Simulation summary

trigonal magnesium titanium nitride (Mg6Ti8N7) (P-3m1); r2SCAN; D_calc: 3.77 g/cm3; signed distance to the hull of all other phases (positive above): 41 meV per atom; atomization energy per atom: 5.17 eV/atom; DOS at the Fermi level: 0.42 per eV per atom
trigonal Rb2PtHg intermetallic (P-3m1); r2SCAN; V/N: 37.6 Å3/atom
trigonal strontium tin iodide (Sr2SnI3) (P-3m1); r²SCAN+rVV10; magnetic moment per atom: 0.00 μ_B/atom
orthorhombic Y6Fe2Ga intermetallic (Immm), j: 1.0, double counting: fixed, bands: r2scan, kelvin: 600; r²SCAN+DMFT at 600 K with J = 1 eV and a fixed double counting; magnetic-ion contribution to the states at the poorer edge of the DMFT gap (0 if there is no gap or a wide band sets it): 0.00 %